Q: What does r²SCAN+D3(BJ) give for β-V₂O₅ (+2.4% biaxial strain in the (001) plane, other dimensions held)?
A: The strain energy is 10.91 meV atom⁻¹ and the average in-plane stress (tensile positive) is 5.925 GPa.

Q: What does AM05 give for YSc₂AlN₄ (R-3m) (-1.6% biaxial strain in the (10-10) plane)?
A: The computed band gap is 0.0 eV.

Q: What does r2SCAN meta-GGA give for CaMnCr4Se8 (F-43m)?
A: The min. optical phonon freq. at Γ (imag. as negative) is 81.93 cm-1.

Task: estimate the r2SCAN meta-GGA result for Cd5S3Te2 (R3m).
Answer: cell volume per atom 29 Å^3/atom

Q: What does PET-OMAD-S (machine-learned potential) give for BaAuSi (Pmma)?
A: The min. optical phonon freq. at Γ (imag. as negative) is 49.34 cm-1.

Task: estimate the r2SCAN meta-GGA result for Fr₂MoOI₅ (I4mm) (-4.5% uniaxial strain along [110]) (remark: not the ground state).
Answer: largest on-site spin moment 0.461 μB, strain energy 2.490 meV atom⁻¹ and applied uniaxial stress (σ > 0 for tension) -0.375 GPa

Q: What does r2SCAN meta-GGA give for ScSi (Pnma) (on the lattice of TiSi)?
A: The electron-phonon coupling constant λ is 0.253 and the electron mean free path (EMFP) at 300 K is 9.604 nm.

Task: estimate the r²SCAN+D3(BJ) result for HfZrSnTe₆ (P312).
Answer: min. optical phonon freq. at Γ (imag. as negative) 36.02 cm-1

Q: What does r2SCAN meta-GGA give for Ni₃Si (Pm-3m)?
A: The cell volume per atom is 10 Å^3/atom.

Task: estimate the DFT (PBEsol) result for Ti₃AsN₂ (P6₃/mmc) (on the lattice of Ti3AuN2) (remark: doubtful: the average over energy may be far from the value at the Fermi level itself, and can even change the other way).
Answer: DOS within ~0.4 eV of E_F 0.618 states/eV per atom

Q: What does r2SCAN meta-GGA give for TaB₂ (R-3m)?
A: The ΔH_f is -0.3 eV/atom.
Measurements on TaB2 (hexagonal, P6/mmm) find a formation enthalpy of -209.2 kJ/mol, or -0.7227 eV/atom (298 K).

Q: What does r2SCAN meta-GGA give for TlInS (Cmcm) (on the lattice of KInS)?
A: The min. optical phonon freq. at Γ (imag. as negative) is 15.88 cm-1.